First-principles data

HSE06 run on monoclinic ZrO2, Ti-on-Zr substitution neighboring a La-on-Zr substitution, charge 0, spin 1/2, about C1 symmetry, nucleus: Zr with 7 O at 2.01 to 2.35 Å, 2.16 Å from the atom with the most spin (remark: a lower, rearranged state exists; the isotropic part is numerically unsure by about 3 MHz; the isotropic part lacks core polarization) finished: ⁹¹Zr Fermi contact term A_iso = 7.14 MHz